formula & symmetry & system & method & remark & result \\
\hline
SnGaCu$_{2}$La & P4/nmm & (100) surface plane, 4.4 Å thick & HISS & doubtful: it includes the strain energy of another functional's geometry & surface energy per unit area 1.22 J m⁻² \\
La3IrO7 & Cmcm & - & PBEsol & - & N(E) within ~0.4 eV of E$_{F}$ 0.404 states/eV per atom; G$_{Hill}$ 59.56 GPa; VRH Young's modulus 154.4 GPa; maximum atom-resolved spin moment 0.838 μB; isotropic Poisson ratio (VRH) 0.296; longitudinal acoustic velocity (polycrystalline average) 5.175 km s⁻¹ \\